DFT results

PtGeO3 (Cc), (010) surface, 11.7 Å film | GGA-PBEsol | mean nearest-neighbour distance 1.891 Å | slab thickness d between the centres of the outermost atoms 10.39 Å | shortest interatomic distance d_min 1.817 Å
AgInSn(112̄0) surface (P3m1, no. 156), film thickness 3.5 Å | r2SCAN meta-GGA | mean nearest-neighbour distance 2.733 Å | slab thickness d between the centres of the outermost atoms 2.435 Å | shortest interatomic distance d_min 2.712 Å
AgZn₂(101̄0) surface (P6₃/mmc, no. 194), film thickness 8.8 Å | r2SCAN meta-GGA | mean nearest-neighbour distance 2.572 Å | slab thickness d between the centres of the outermost atoms 7.643 Å | shortest interatomic distance d_min 2.370 Å
HfTiO₄(100) surface (Pmma, no. 51), film thickness 7.8 Å | GGA-PBE | mean nearest-neighbour distance 1.929 Å | slab thickness d between the centres of the outermost atoms 6.438 Å | shortest interatomic distance d_min 1.799 Å
TiSi(010) surface (Cmmm, no. 65), film thickness 10.5 Å | GGA-PBE | mean nearest-neighbour distance 2.643 Å | slab thickness d between the centres of the outermost atoms 8.552 Å | shortest interatomic distance d_min 2.642 Å
rhombohedral BiI₃, sheet, 1L | PBE+D3(BJ) | mean nearest-neighbour distance 3.098 Å | thickness excluding van der Waals radii 3.648 Å | length of lattice vector a 7.541 Å
Bi₂Te₂Se (R3̄m, no. 166), sheet, 3-layer slab | PBE+D3(BJ) | mean nearest-neighbour distance 3.051 Å | thickness excluding van der Waals radii 27.05 Å | average spacing between adjacent layers 9.912 Å
HfZrN₂(112̄0) surface (P6̄m2, no. 187), film thickness 4.7 Å | GGA-PBEsol | mean nearest-neighbour distance 2.100 Å | slab thickness d between the centres of the outermost atoms 3.035 Å | shortest interatomic distance d_min 2.044 Å
NiAl, (11-20) film, about 8 Å thick ({110} on the underlying cubic axes), with In for the outermost Al | GGA-PBE | mean nearest-neighbour distance 2.466 Å | thickness excluding van der Waals radii 7.915 Å | minimum distance d_min from a substitution site to any atom in the rest of the slab 2.632 Å
CoCuAl₂(010) surface (Pmc2₁, no. 26), film thickness 10.2 Å | GGA-PBE | mean nearest-neighbour distance 2.448 Å | slab thickness d between the centres of the outermost atoms 9.171 Å | shortest interatomic distance d_min 2.411 Å
TiCoCuAl(110) surface (P4mm, no. 99), film thickness 5.9 Å | GGA-PBEsol | mean nearest-neighbour distance 2.428 Å | slab thickness d between the centres of the outermost atoms 4.298 Å | shortest interatomic distance d_min 2.346 Å
ZnI₂ (P4₂/nmc, no. 137), sheet, 2-layer slab | r2SCAN+D3(BJ) | mean nearest-neighbour distance 2.623 Å | thickness excluding van der Waals radii 9.520 Å | average spacing between adjacent layers 6.304 Å
CoNiGeSi(010) surface (P2₁/m, no. 11), film thickness 8.1 Å | GGA-PBEsol | mean nearest-neighbour distance 2.247 Å | slab thickness d between the centres of the outermost atoms 6.574 Å | shortest interatomic distance d_min 2.197 Å
SnMoS₄ (Cm, no. 8), sheet, 2-layer slab | PBE+D3(BJ) | mean nearest-neighbour distance 2.444 Å | thickness excluding van der Waals radii 8.877 Å | average spacing between adjacent layers 5.715 Å
WMoTe₄ (Pm, no. 6), sheet, 2-layer slab | PBE+D3(BJ) | mean nearest-neighbour distance 2.741 Å | thickness excluding van der Waals radii 10.99 Å | average spacing between adjacent layers 6.834 Å
AlCu(101̄0) surface (R3̄m, no. 166), film thickness 5.6 Å | GGA-PBEsol | mean nearest-neighbour distance 2.487 Å | slab thickness d between the centres of the outermost atoms 4.767 Å | shortest interatomic distance d_min 2.444 Å